Calculated properties

Task: estimate the r2SCAN+rVV10 result for the (100) facet of Fe4Pt2Pd3 (space group C2/m, #12) (8.0-Å-thick slab).
Answer: E_vac − E_F 4.48 eV

Q: What does HSE12s give for the (010) surface of TaNb2Mo3 (space group Amm2) (9.6 Å film)?
A: The mean density of states in a window of roughly ±0.2 eV centred on E_F is 0.783 states/eV per atom.